AsSeCl (P3m1, #156), two-dimensional structure, 1L nanosheet | HSE06+D3(BJ) | mean electron mass 0.21 m_e
Ga₃AlBAs₅ (Imm2, #44) | HSE06 | mean electron mass 0.17 m_e
manganese aluminum silicide MnAlSi (Pnma, #62) | PBEsol+SOC (remark: doubtful) | mean electron mass 1.25 m_e
SrSiV₂O₈ (P3̄, #147) | HSE06 (remark: doubtful) | mean electron mass 3.35 m_e
ordered Cs₂Zn₀.₅Cd₀.₅SbH (Pm, #6) | r²SCAN (remark: doubtful) | mean electron mass 0.41 m_e
AlB7Sb8 (Imm2) | LDA | mean electron mass 0.22 m_e
CsGaSe2 (C2/c) | LDA | mean electron mass 0.24 m_e
rubidium chloride RbCl₂ (P1̄, #2) | PBEsol (remark: doubtful) | mean electron mass 1.32 m_e
magnesium lead phosphide MgPbP₂ (I4̄2d, #122) | PBEsol | mean electron mass 0.06 m_e
ordered Mg₀.₅Hg₀.₅SiP₂ (I4̄, #82) | PBEsol | mean electron mass 0.27 m_e
ordered Sb₂S₁.₅Se₁.₅ (Pmc2₁, #26), two-dimensional structure, 2-layer | r²SCAN+D3(BJ) | mean electron mass 0.23 m_e
Li2BaSrBi2 (P-3m1) | r²SCAN | mean electron mass 0.37 m_e
Ag₂HPS₄ (P1, #1) | r²SCAN (remark: doubtful) | mean electron mass 0.65 m_e
strontium calcium zinc nitride SrCaZnN₂ (I4mm, #107) | PBEsol (remark: doubtful) | mean electron mass 0.36 m_e
KHBr₂ (I4/mcm, #140) | HSE06 | mean electron mass 0.35 m_e
potassium silver gold arsenide K₃Ag₂AuAs₂ (C2/m, #12) | PBEsol+D3 | mean electron mass 0.17 m_e
MgCu₂SiSe₃Te (Cm, #8) | LDA | mean electron mass 0.09 m_e
ordered Zn₀.₇₅Cd₀.₂₅S₀.₂₅Se₀.₅Te₀.₂₅ (Ima2, #46) | r²SCAN | mean electron mass 0.13 m_e
Li₄S₃OH₄ (Pm, #6) | AK13 (remark: doubtful) | mean electron mass 0.79 m_e
K₂Ge₂F₄ICl (Pm, #6) | PBEsol (remark: doubtful) | mean electron mass 0.39 m_e
beryllium thallium bromide BeTlBr₃ (C2/m, #12) | HSE06 | mean electron mass 0.53 m_e
cadmium mercury zinc sulfide CdHgZnS₃ (P2₁, #4) | r²SCAN | mean electron mass 0.13 m_e
MgZnCdSe₂Te (Cmc2₁, #36) | r²SCAN | mean electron mass 0.15 m_e
ordered Na₀.₇₅Li₀.₂₅O (Cm, #8) | PBEsol | mean electron mass 0.93 m_e
YAuO2 (R-3m) | PBEsol | mean electron mass 0.37 m_e
Ga2BAs2Sb (Imm2) | r²SCAN-L | mean electron mass 0.18 m_e
ZrTeS₄ (P2/m, #10) | HISS+SOC | mean electron mass 0.29 m_e
ordered Mg₀.₂Cd₀.₈Te (R3m, #160) | PBEsol | mean electron mass 0.08 m_e
zirconium tin platinum selenide ZrSn₂PtSe₈ (C2, #5), two-dimensional structure, 1L nanosheet | r²SCAN+rVV10 | mean electron mass 0.53 m_e
Sn5GeSi6N16 (P1) | PBEsol | mean electron mass 0.34 m_e
ordered CdS₀.₇₅Te₀.₂₅ (Cm, #8) | r²SCAN | mean electron mass 0.13 m_e
Mg3HgSe4 (Cm) | HSE06 | mean electron mass 0.15 m_e